Computed values

## Hf7Te (Fm-3m)
hybrid DFT (HSE06) results
remark: doubtful: it includes the strain energy of another functional's geometry
E_form: -0.07 eV per atom

## tetragonal VPO5 (P4/nmm, no. 129), started as P4/n
RPA@r2SCAN results
E_form: -2.30 eV per atom
lab value: VPO5 (phase not stated): formation enthalpy = -1658.5 kJ/mol (298 K)

## tetragonal Zn4NiAuGa2 (P4/mmm, no. 123)
hybrid DFT (HSE06) results
remark: doubtful: it includes the strain energy of another functional's geometry
E_form: -0.06 eV per atom

## BaBPO5 (P3221)
mBEEF results
E_form: -3.01 eV per atom

## monoclinic OsInO4 (P21/c, no. 14)
DFT-PBEsol results
remark: doubtful: two programs disagree under PBEsol
E_form: -1.25 eV per atom

## trigonal MgCdS2 (P3m1, no. 156)
rSCAN results
E_form: -1.24 eV per atom

## orthorhombic Na3Ba2SrAsSb2 (Amm2, no. 38)
PBEsol+D3(BJ) results
remark: doubtful: it includes the strain energy of another functional's geometry
E_form: -0.87 eV per atom

## monoclinic Mg2Al (C2/c, no. 15)
RPA@r2SCAN results
E_form: 0.01 eV per atom

## orthorhombic LiO2Cl (Cmcm, no. 63)
DFT (LDA) results
remark: doubtful: it relaxed to a cell whose proportions differ from the given one's by over 8%
E_form: -1.13 eV per atom

## tetragonal CuAlOSe (P4/nmm, no. 129)
hybrid DFT (HSE06) results
remark: doubtful: it includes the strain energy of another functional's geometry
E_form: -1.21 eV per atom

## Ge4RuP4 (P1)
DFT-PBEsol results
E_form: -0.27 eV per atom

## Co4SSe3 (Pmn21)
DFT (LDA) results
E_form: -0.25 eV per atom

## alpha-V3S
DFT-PBEsol results
E_form: -0.67 eV per atom

## orthorhombic Ti5NbCo6 (Immm, no. 71)
BEEF-vdW results
E_form: -0.32 eV per atom

## orthorhombic GaB3P2Sb2 (Amm2, no. 38)
PET-OMAD-S (machine-learned potential) results
E_form: 0.14 eV per atom

## cubic Sn4AsP3 (Pm-3m, no. 221)
hybrid DFT (HSE06) results
remark: doubtful: it includes the strain energy of another functional's geometry
E_form: 0.04 eV per atom

## triclinic BeZnSiGeAs4 (P1, no. 1)
DFT (r2SCAN) results
E_form: -0.25 eV per atom

## Sn2TeO5 (P-421c)
DFT-PBEsol results
E_form: -1.06 eV per atom

## CrVO4-type AlPO4
DFT-PBEsol results
remark: doubtful: two programs disagree under PBEsol
E_form: -2.60 eV per atom
lab value: AlPO4 (phase not stated): formation enthalpy = -1733.8 kJ/mol, or -2.9949 eV/atom (single crystal, 298 K)

## monoclinic MgSbTe2Br (C2/m, no. 12)
PET-OMAD-S (machine-learned potential) results
E_form: -0.64 eV per atom

## rhombohedral Ti4Cr3C2N5 (R3m, no. 160)
SevenNet-0 (machine-learned potential) results
E_form: -1.00 eV per atom

## rhombohedral Ba2MgB2O6 (R-3m, no. 166)
DFT-PBEsol results
E_form: -2.85 eV per atom

## triclinic C8H5ClAs4 (P-1, no. 2)
SOGGA results
remark: doubtful: it includes the strain energy of another functional's geometry
E_form: 0.40 eV per atom

## BaCdNH (P63mc)
DFT-PBEsol results
remark: doubtful: two programs disagree under PBEsol
E_form: -0.19 eV per atom